First-principles data

At the ωB97M-V/SMD//B3LYP-D4 level, the aqueous cleavage of the Si-N bond of Si(NH2)3-NHSi(CH3)3 (a cluster model of SiCN) by water (helped by H3PO4) (3 further explicit waters, etchant at 1 mol/L, associative path) (remark: this method missed its lab check; no saddle was found, so a constrained structure stands in for it) shows an electronic energy of the third transition state (Si–N bond breaking) with respect to the separated reactants of -96.4 kJ mol⁻¹. According to DLPNO-CCSD(T)/CBS//B3LYP-D4 plus ωB97M-V/SMD solvation, attack by two HF(aq) on the SiN_x model cluster Si(NH2)F2-NHSiH3 with rupture of the Si–N bond (with 3 extra water molecules treated explicitly, 1 mol L⁻¹ preassembled etchant, via an associative pathway) (remark: this method missed its lab check; the change with temperature is unreliable; probably overstates the barrier, as another protonated group would leave first; rough, as its top isn't a saddle; ωB97M-V's Si-N barriers are far below those from measured etch rates) has a log10 of the Eyring rate constant per bond (s⁻¹) at 80 °C and 1 M preassociated etchant of 5.6. According to RPBE//rev-vdW-DF2, the reaction Si2H6* → 2 SiH3* on Mo(321) precovered with 6.3 Br per nm² (1.11 nm² cell) (remark: the layer rearranges into a higher form than its reference, and a lower one may exist; the barrier may be far too high, as the path may not begin at the reactant's lowest pose; only an estimate, as no saddle converged) has a reverse reaction barrier with respect to separately adsorbed products of 2.56 eV. At the HSE06-D3(BJ)//r2SCAN+rVV10 level, the reaction (O)2Ta(NMe2)3* + H2O → (O)2Ta(NMe2)2(OH)* + HNMe2 (co-reactant's ligand exchange; following O-H* + Ta(NMe2)5 → O-Ta(NMe2)4* + HNMe2 and then O-H* + O-Ta(NMe2)4* → (O)2Ta(NMe2)3* + HNMe2; the grafted Ta is bonded to two O of the surface) on amorphous SiO2 surface with 4.1 OH groups per square nanometer (slab area 1.45 nm² per cell) (remark: one patch of a glass that a learned potential made) shows a calculated band gap of the thin slab before the reaction step (surface states included) of 4.80 eV, an ε_HOMO of the starting slab relative to the vacuum level of -6.05 eV, an energy of the slab's lowest unoccupied state relative to the vacuum level before reaction of -1.24 eV, a calculated HOMO–LUMO gap of the thin slab at the TS (including surface states) of 4.60 eV, a calculated thin-slab Eg including surface states after reaction and desorption of any gaseous byproduct of 4.81 eV and an E_HOMO − E_vac of the slab after the reaction step with any gaseous product removed of -6.44 eV.